Calculated properties

Q: What does r2SCAN molecular dynamics give for a recoiling Si atom in Si in Fd-3m (bonded to 4 Si, 144-atom cell at 0 K, kicked about 3° off [-3-1-1], 57° from pointing at a bonded neighbour, on a line that passes 0.2 Å from the Si atom 4.5 Å ahead, one trajectory after a recoil of 22.6 eV)?
A: The kinetic energy of the primary knock-on atom at 36.27 fs is 0.10 eV, the kinetic energy of the primary knock-on atom at 54.68 fs is 0.02 eV and the kinetic energy of the primary knock-on atom at 81.8 fs is 0.05 eV.

Q: What does r2SCAN molecular dynamics give for a recoiling Si atom in SiGe in F-43m (bonded to 4 Ge, 144-atom cell at 0 K, kicked along [0.34 0.92 -1], 49° from pointing at a bonded neighbour, on a line that passes 1.0 Å from the Si atom 3.8 Å ahead, one trajectory after a recoil of 10.9 eV)?
A: The kinetic energy of the primary knock-on atom at 3.92 fs is 10.28 eV, the kinetic energy of the primary knock-on atom at 5.26 fs is 9.86 eV, the kinetic energy of the primary knock-on atom at 8.03 fs is 8.82 eV, the kinetic energy of the primary knock-on atom at 10.97 fs is 7.76 eV, the kinetic energy of the primary knock-on atom at 17.36 fs is 6.63 eV and the kinetic energy of the primary knock-on atom at 25.86 fs is 5.82 eV.